Simulation summary

Task: estimate the HSE06 on r2SCAN geometries result for an In atom (bonded to 6 O; 2.78 Å from the defect) at interstitial H (charge +1; as a hydroxyl; nearest metals Ga at 2.4 Å, In at 2.8 Å, Ga at 2.8 Å, Ga at 3.0 Å and In at 3.1 Å) in amorphous In-Ga-Zn oxide (In:Ga:Zn = 1:4:1) (remark: such values missed their lab check, which had only other elements; a learned potential made the glass).
Answer: C_Q(¹¹⁵In) 231 MHz